First-principles data

[DD-RSH-CAM] Zr3O3N2 [Cm, no. 8], Al_Zr center, Wyckoff position 2a (0.72, 0, 0.87) (remark: further charges may be stable): E(0/-) - E_VBM = 0.97 eV, E_CBM - E(0/-) = 3.62 eV
[DFT-HSE06] Cu2HfTe3 [C2/m, no. 12], Gd_Cu center, Wyckoff site 4i, x = 0.29, y = 0, z = 0.58 (remark: 4f levels left out): E(2+/+) - E_VBM = 0.32 eV, E_CBM - E(2+/+) = 0.23 eV, E(+/0) - E_VBM = 0.49 eV, E_CBM - E(+/0) = 0.06 eV
[DFT-r2SCAN] SrAl2O4 [C2], (001) surface, ending in Al over O and, on the other side, ending in Sr over O: surface energy averaged over both terminations = 1.32 J m⁻², occupied surface-state energy relative to the VBM = 1.25 eV, mean tensile surface stress averaged over in-plane directions = -0.3 N/m
[r2SCAN+rVV10 with HSE06 band edges] Ba2TiS4 [Pnma, no. 62], Cl_S center, 4c position, (x, y, z) = (0.02, 0.25, 0.91) (remark: further charges may be stable): E(+/0) - E_VBM = 2.25 eV, E_CBM - E(+/0) = 0.71 eV